Simulation summary

V_{N}[0] (site 3 of 3) in Zr4N3 (R3m, No. 160) (supercell of 28 atoms, under zirconium-rich conditions) was studied in DFT-r2SCAN, where its formation enthalpy equals -0.35 eV. La_{i}[0] in La8SiSb5 (I-4, No. 82) (28 atoms per supercell, pure elements as reference) was studied in DFT-HSE06 (remark: doubtful: it includes the strain energy of another functional's geometry), where its formation enthalpy equals 2.24 eV. A neutral H interstitial in CrIr2Rh (Amm2) (32-atom cell, from the pure elements) was studied in MACE-MPA-0 (machine-learned potential), where its formation enthalpy equals 0.27 eV. N_{i}[0] in Ga7N2P3As2 (P1, No. 1) (28 atoms per supercell, pure elements as reference) was studied in DFT (LDA) (remark: doubtful: it includes the strain energy of another functional's geometry), where its formation enthalpy equals 1.60 eV. Within rMS-RPBEl, a neutral Pt vacancy in BaPt4In (F-43m) (24-atom cell, from the pure elements) (remark: doubtful: it includes the strain energy of another functional's geometry) is found to have a formation enthalpy of 1.41 eV. Within DFT-r2SCAN, V_{Sr}[0] in Sr2Pd4Ge3Si (P-4m2, No. 115) (30 atoms per supercell, pure elements as reference) is found to have a formation enthalpy of 3.79 eV. Within PET-MAD-S 1.6 (machine-learned potential), He_{i}[0] in CsPd2F5 (C2/m, No. 12) (32 atoms per supercell, pure elements as reference) (remark: doubtful: the cells may differ in a second way, such as a distortion that only some of them made, so their differences needn't come from the stated change) is found to have a formation enthalpy of 0.25 eV. Within DFT-PBEsol, a neutral Ni-on-Zr antisite in ZrNbNiP (P21/m) (32-atom cell, from the pure elements) is found to have a formation enthalpy of 2.67 eV. Within MACE-MPA-0 (machine-learned potential), Sn_{Ti}[0] (site 3 of 3) in Ti5Ga2Sn (Fmmm, No. 69) (32 atoms per supercell, pure elements as reference) is found to have a formation enthalpy of 0.99 eV. Within PET-OMat-S (machine-learned potential), V_{N}[0] (site 3 of 5) in In6N5As (P3m1, No. 156) (36 atoms per supercell, pure elements as reference) is found to have a formation enthalpy of 1.17 eV. V_{Te}[0] (site 1 of 3) in Sn4BiTe5 (R-3m, No. 166) (30 atoms per supercell, pure elements as reference) was studied in mBEEF (remark: doubtful: it includes the strain energy of another functional's geometry), where its formation enthalpy equals 1.17 eV. Within DFT-HSE06, Ti_{Nb}[0] (site 2 of 2) in Nb2TiMoC4 (I-4m2, No. 119) (32 atoms per supercell, pure elements as reference) (remark: doubtful: it includes the strain energy of another functional's geometry) is found to have a formation enthalpy of -0.86 eV. V_{Ge}[0] (site 5 of 10) in SnGe10Si (Cm, No. 8) (36 atoms per supercell, pure elements as reference) was studied in LAK (remark: doubtful: it includes the strain energy of another functional's geometry), where its formation enthalpy equals 1.19 eV. Within LAK, a neutral Mg vacancy in LiMgCl2Br (P21/m) (30-atom cell, from the pure elements) (remark: doubtful: it includes the strain energy of another functional's geometry) is found to have a formation enthalpy of 7.44 eV. Within DFT-r2SCAN, a neutral Pd vacancy (site 4 of 6) in Pd9GaSn2 (I4mm) (24-atom cell, from the pure elements) is found to have a formation enthalpy of 0.94 eV. Within DFT-r2SCAN, a neutral Ge vacancy in Co3GaGe2 (P6/mmm) (36-atom cell, from the pure elements) is found to have a formation enthalpy of 1.98 eV.